Calculated properties

Q: What does r2SCAN give for S at the Σ9 (111)/(-1-15)[1-10] asymmetric tilt grain boundary in fcc Cu (substituting on the most open Cu site, one solute atom per 1.00 nm²) (remark: this method missed its lab check)?
A: The energy change on moving the solute from a substitutional site in bulk Cu to the segregation site is -0.32 eV.